{"formula": "the gas-phase dissociative ionization e⁻ + C2H5F → CH2FCH2⁺ (rearranged) + H + 2 e⁻", "case": "parent molecule: fluoroethane", "xc": "B2GP-PLYP-D3(BJ)//ωB97X-D3(BJ)", "remark": "this method's mean absolute error is over its lab check's limit", "thermochemical threshold Eth(0 K) [eV]": 11.97}
{"formula": "reaction Sr(OH)₂(g) + e⁻ → Sr(OH)⁻(g) + OH(g)", "xc": "B2GP-PLYP-D3(BJ)//ωB97X-D3(BJ)", "remark": "not checked against measurements", "thermochemical threshold Eth(0 K) [eV]": 3.67}
{"formula": "the gas-phase dissociative electron attachment e⁻ + La(OH) → La + OH⁻", "xc": "CCSD(T)//ωB97X-D3(BJ)", "remark": "not checked against measurements; spin-contaminated; an atom's spin-orbit lowering may be too small", "thermochemical threshold Eth(0 K) [eV]": 3.66}
{"formula": "gas-phase dissociative electron attachment e⁻ + TiCl(NMe2)2 → Ti(NMe2)2 + Cl⁻", "xc": "PBE0-D3(BJ)//ωB97X-D3(BJ)", "remark": "not checked against measurements", "thermochemical threshold Eth(0 K) [eV]": 1.54}